ordered GaTe$_{0.25}$Se$_{0.75}$ (space group No. 156)
functional: PBE+D3(BJ)
electron effective mass: 0.09 m_e

As$_{2}$S$_{3}$ (space group No. 2), -2.25% uniaxial strain along [100]
functional: PBE+D3(BJ)
electron effective mass: 0.75 m_e

SrH$_{4}$O$_{3}$ (space group No. 26)
functional: GLLB-SC
electron effective mass: 0.54 m_e

ordered Ba$_{0.5}$Sr$_{0.5}$ZrO$_{3}$ (space group No. 123), +5.4% shear strain between [100] and [001]
functional: optB88-vdW
electron effective mass: 0.47 m_e

ScTaO$_{4}$ (space group No. 115)
functional: RPBE
remark: doubtful
electron effective mass: 0.71 m_e

Cs2NaBiI6 (space group Fm-3m, no. 225), (111) in-plane biaxial strain of +1.5%
functional: DFT (r2SCAN)
remark: doubtful
electron effective mass: 0.35 m_e

CsPbCl2Br (space group P4/mmm)
functional: SCAN
electron effective mass: 0.21 m_e

LiAlS$_{2}$ (space group No. 47)
functional: PBE+D3(BJ)
electron effective mass: 0.52 m_e

Ti$_{4}$Pt$_{3}$NiGe$_{4}$ (space group No. 160), +3% biaxial strain in the (0001) plane
functional: DFT (r2SCAN)
remark: doubtful: the k-points may have missed a band edge, or a crossing of bands
electron effective mass: 2.83 m_e

rutile HfO$_{2}$, +0.8% biaxial strain in the (001) plane
functional: rSCAN
electron effective mass: 0.75 m_e

K2TaNbO6 (space group R3m)
functional: DFT-PBEsol
electron effective mass: 0.47 m_e

BaSc2ZrO6 (space group P4/mmm)
functional: PW91
electron effective mass: 0.75 m_e

ordered SbSBr$_{0.25}$I$_{0.75}$ (space group No. 6)
functional: PBE+D3(BJ)
electron effective mass: 0.34 m_e

GaAl$_{2}$P$_{3}$ (space group No. 156), -2.4% biaxial strain in the (0001) plane, other dimensions held
functional: PBEsol+D3
electron effective mass: 0.32 m_e

Ag$_{3}$SBr (space group No. 155)
functional: MS2
electron effective mass: 0.20 m_e

ordered CuCl$_{0.25}$I$_{0.75}$ (space group No. 8), at 2 GPa
functional: GFN1-xTB (tight binding)
electron effective mass: 0.22 m_e